Calculated properties

Within HSE06 ΔSCF on r2SCAN+rVV10 geometries, an O atom (bonded to C; 4.1 Å above the adsorbate-free surface's top heavy atom) of intact adsorbed W(CO)6 on adsorbate-free Si(100) with buckled Si-Si dimers in a p(2×2) arrangement (surface coverage 0.85 nm⁻²) (remark: its lab check passed, but had no case like this; at best metastable, as a reacted form is lower; less sure, as electrons probably drifted into a level that the hole pulls down) is found to have a core-level O 1s binding energy (from the vacuum level of the adsorbate-free surface, calibrated to one measured line) of 538.93 eV.
Within r2SCAN + Boltzmann transport with a constant mean free path, CsHgBr3 (space group Pm-3m) (r2SCAN lattice parameters and atomic positions) (remark: not checked against measurements; without dispersion, so weakly bound layers or chains may lie too far apart) is found to have a transverse orbital magnetoresistance Δρ/ρ (averaged over three axes, with field times mean free path at 100 T nm) of 3.1 %, a transverse orbital magnetoresistance Δρ/ρ (averaged over three axes, with field times mean free path at 1000 T nm) of 81 %, a longitudinal orbital magnetoresistance Δρ/ρ (averaged over three axes, with field times mean free path at 100 T nm) of 0.20 % and a longitudinal orbital magnetoresistance Δρ/ρ (averaged over three axes, with field times mean free path at 1000 T nm) of 0.84 %.
Within r²SCAN, an O atom (bonded to 2 In and 2 Zn; 3.58 Å from the defect) at interstitial H (charge -1; as a hydroxyl; nearest metals Ga at 2.5 Å, Zn at 2.7 Å, In at 2.8 Å, In at 3.1 Å and In at 3.1 Å) in reduced-density amorphous InGaZnO4 (ρ = 4.75 g cm⁻³) (remark: not checked against measurements; a learned potential made the glass; metals trap two of the electrons, and in HSE06 such forms are almost never as stable as charge +1; includes a lasting rearrangement of the glass; without the cell's charged background, about 0.2 eV higher per unit of positive charge; with the core hole its sign may differ) is found to have an initial-state O 1s binding-energy shift (relative to its element's mean in the defect-free film) of 0.44 eV and an initial-state O 1s binding-energy shift (relative to the same atom without the defect) of -0.34 eV.
Within r2SCAN+rVV10, a (001)-oriented ferroelectric BaTiO3 film (P4mm) sandwiched between short-circuited TiN(001) electrodes (16 cation planes thick, ending in TiO2 below and BaO above, rock-salt TiN strained to fit the film, abrupt single-domain model, polarized toward the top interface) (remark: not checked against measurements) is found to have a mean out-of-plane polar cation-anion offset in the bulk of 0.14 Å.
gaseous borazine was studied in ωB97X-D3(BJ), where its Hirshfeld charge on each BH group equals 0.14 e and its Hirshfeld charge on each NH group equals -0.14 e.
The initial uptake of tricarbonyl(trimethylenemethane)ruthenium after the inhibitor butanethiol (100 Pa; a layer with a one-molecule gap in each cell wherever it stays) on Cu2O(100) with 5.6 bridging OH per nm² (a model of copper's native oxide) versus amorphous SiO2 with 4.1 OH per nm² (precursor at 10 Pa) was studied in transition-state theory on HSE06-D3(BJ)//r2SCAN+rVV10 (no better than guessing on published processes) (remark: r2SCAN+rVV10 missed its lab check on sticking probabilities; first steps on ideal surfaces, not a film's selectivity; one patch of a glass that a learned potential made; the reference surface relaxed to a lower form; the slab has a lower form; this approach missed its lab check on selectivity; uptake on oxidised Cu may be too low), where its log10 of the uptake rate on oxidised Cu over that on SiO2 (150 °C) equals -42.3.
gaseous ZnEt(OEt) (name: ethoxo(ethyl)zinc) was studied in ωB97M-V without VV10//ωB97X-D3(BJ), where its dipole moment equals 1.56 D.
Within RPBE//PBE0-D3(BJ), the gas-phase reaction Al(CH3CH(CH2)CH3)2(N(CH3)2) → Al(CH3CH(CH2)CH3)(CH3CHCH2)(N(CH3)2) + CH3 (remark: not checked against measurements) is found to have a reaction enthalpy at 298 K of 279.8 kJ/mol.
A free-standing 3.08 nm thick (10-10) film of MoP (space group P-6m2) (22 atomic layers, unlike faces with the top one P-terminated) was studied in PBEsol on rescaled r2SCAN geometries (remark: not checked against measurements), where its excess energy over the bulk crystal (0 K) equals 0.140 eV/atom and its excess energy per nominal surface area (0 K) equals 2.43 J/m².
Ti-alloyed polar Pca2₁ Hf0.5Zr0.5O2 with Ti on 6.25% of cation sites (Hf15Zr15Ti2O64 SQS (one configuration), (111) film strained biaxially by +2%, collective polarization reversal, anions crossing the cation planes, Pbcm-mediated) was studied in r²SCAN (remark: the same calculation in r2SCAN+rVV10 missed its lab check; real films switch at far lower fields), where its intrinsic coercive field from the path's steepest slope (forward) equals 15.1 MV/cm and its intrinsic coercive field from the path's steepest slope (backward) equals 16.0 MV/cm.
(tert-butyl)(dimethylamino)dimethylsilane adsorbed on methylated a-SiO2 slab modeling SiOCH, bearing 2.8 Si-CH3 groups and 1.4 OH groups per nm² (1.45 nm² slab cell, gas phase at 10 Pa) was studied in transition-state theory on ωB97M-V//r2SCAN+rVV10 (remark: not checked against measurements; one patch of a glass that a learned potential made; the slab may have a lower form), where its log10 of the equilibrium fractional coverage by the intact molecule, ignoring reactions (250 °C) equals -7.6.
gaseous GaMe2(CH2SiMe3) (name: dimethyl(trimethylsilylmethyl)gallium) was studied in PBE0-D3(BJ)//ωB97X-D3(BJ), where its vertical ionization energy equals 8.74 eV.
the gas-phase reaction Al(dmap)Cl2 → AlHCl2 + CH3N(CH3)CH2C(CH3)O (dmap: 1-dimethylamino-2-propoxide) was studied in transition-state theory on ωB97M-V//PBE0-D3(BJ) with Lindemann falloff (remark: this method missed its lab check on main-group rates; the saddle lies below the separated products), where its log10 of the rate constant in s⁻¹ (300 °C, in 100 Pa of N2) equals -9.0.
Within r2SCAN + T-matrix and Boltzmann transport, Mg_In in c-In2O3 (In site with C2 symmetry, charge state -1, free-carrier scattering neglected) (remark: this method missed its lab check on dopants that give free carriers; the defect's scattering is probably a little low) is found to have a lattice thermal conductivity at 300 K (1e17 defects/cm³) of 13.4 W/(m K), a lattice thermal conductivity at 300 K (1e18 defects/cm³) of 13.4 W/(m K), a lattice thermal conductivity at 300 K (1e19 defects/cm³) of 13.4 W/(m K), a lattice thermal conductivity at 300 K (1e20 defects/cm³) of 12.7 W/(m K) and a lattice thermal conductivity at 300 K (1e21 defects/cm³) of 9.76 W/(m K).
wurtzite-type GaN with lithium substituted on 8.33% and niobium on 8.33% of the cation sites (zero external stress, single Ga40Li4Nb4N48 SQS cell, concerted ferroelectric switching via layered hexagonal geometry) was studied in GGA-PBEsol (remark: not checked against measurements), where its switching barrier equals 253.5 meV per formula unit, its energy of the reversed state relative to the start, with the dopants left in place equals -5.6 meV per formula unit and its spontaneous polarization (half the charge switched along c) equals 122.8 μC/cm².
Within transition-state theory on HSE06-D3(BJ)//r2SCAN+rVV10, the reaction SiH2Cl2(g) → SiH2Cl* + Cl* (dissociative adsorption) at the two atoms of one dimer (bare Ge and bare Ge) on H-terminated Si0.75Ge0.25(001)-(2×1) apart from the reaction site, pseudomorphically strained to Si (−1.0%) (2.36 nm² simulation cell) (remark: r2SCAN+rVV10 missed its lab check on barriers; one random arrangement of the alloy) is found to have a log10 of the rate of crossing the barrier in s⁻¹ (from the gas at 1 Torr, per free site, 400 °C) of 2.2, a log10 of the rate of crossing the barrier in s⁻¹ (from the gas at 1 Torr, per free site, 600 °C) of 2.1, a log10 of the rate of crossing the barrier in s⁻¹ (from the gas at 1 Torr, per free site, 800 °C) of 2.0, a log10 of the rate of crossing the barrier in s⁻¹ (from the gas at 1 Torr, per free site, 1000 °C) of 2.0, a log10 of the rate constant of crossing the barrier in s⁻¹ (from the adsorbed state, 400 °C) of 9.4 and a log10 of the rate constant of crossing the barrier in s⁻¹ (from the adsorbed state, 600 °C) of 10.0.
Within r2SCAN+rVV10, F2 on an otherwise clean Cu(111) surface (coverage 1.14 per nm², reacted: split into 2 × F (on Cu), 1 F-F bond opened) is found to have a net Bader charge on the adsorbate's original atoms of -1.42 e and a work function change on adsorption of 0.36 eV.
Within r²SCAN, interstitial H in amorphous In-Ga-Zn-O with an In:Ga:Zn atomic ratio of 5:1:3 (EF at CBM, ½H2 as reference state, 168-atom structure no. 6) (remark: a learned potential made the glass; not checked against measurements) is found to have a formation energy at the most stable site (charge +1) of -1.50 eV and a formation energy at the most stable site (charge -1, counting only the hydride at -1) of 1.08 eV.
Within RPBE on rescaled PBEsol geometries, a foreign Ag atom on the (0001) crystal face of Ru (space group P6_3/mmc) (stepped (01-19), unreconstructed, step type: A (close-packed, square microfacet), step sequence: alternating A/B, avg. terrace width: 10.5 Å, Ag line density: 1 per 8.1 Å of step) (remark: not checked against measurements; a single point with large forces left, so relaxing it would change the energy) is found to have a binding energy to the step (from its best terrace site to its best step site, positive if it gathers at steps) of 0.46 eV, a change in the step energy per length (on moving the Ag from the terrace to the step) of -57 meV/Å, a log10 of the ratio of its best step site's occupancy to its best terrace site's (dilute Boltzmann estimate at 25 °C) of 7.9, a log10 of the ratio of its best step site's occupancy to its best terrace site's (dilute Boltzmann estimate at 200 °C) of 5.0 and a log10 of the ratio of its best step site's occupancy to its best terrace site's (dilute Boltzmann estimate at 400 °C) of 3.5.
Within r2SCAN with HSE06 band edges, Mo on Al's site in alpha-Al2O3 (space group R-3c) (remark: less sure for a partly filled d or f shell; an unsure finite-size correction; the host's gap may be too narrow) is found to have a transition level above valence band (+3/+2) of 1.75 eV and a transition level below conduction band (+3/+2) of 6.36 eV.
the reaction MoCl3Br2(g) + e⁻ → MoCl2Br2(g) + Cl⁻(g) was studied in ωB97M-V//ωB97X-D3(BJ) (remark: not checked against measurements), where its thermochemical threshold energy at 0 K equals -1.91 eV.
Si-N bond breaking by H2O (aqueous, Si3N4 cluster model SiF3-NHSiH3) (model with 3 extra explicit waters, reacting associatively in pure water) was studied in ωB97M-V/SMD//B3LYP-D4 (remark: this method missed its lab check; ωB97M-V's Si-N barriers are far below those from measured etch rates), where its Gibbs energy barrier at 25 °C (largest rise from the reactants or any minimum reached first) equals 25.3 kJ/mol and its log10 of the Eyring rate per bond in s⁻¹ (25 °C, in pure water) equals 8.4.
a two-atom system of uncharged F and Ga in free space (lowest state found, E(AB) − E(A) − E(B)) was studied in scalar-relativistic PBE0 (remark: not checked against measurements), where its interaction energy (0.15 Å apart) equals 9411.7 eV, its interaction energy (0.2 Å apart) equals 5361.4 eV, its interaction energy (0.25 Å apart) equals 3396.4 eV, its interaction energy (0.3 Å apart) equals 2278.9 eV, its interaction energy (0.35 Å apart) equals 1533.8 eV and its interaction energy (0.4 Å apart) equals 1057.3 eV.
CH3CC adsorbed on NiSi(111) exposing both Ni and Si atoms was studied in r2SCAN+rVV10//rev-vdW-DF2 (remark: the same calculation in rev-vdW-DF2 missed its lab check), where its formation energy (against CH4(g) and H2(g)) equals 3.73 eV.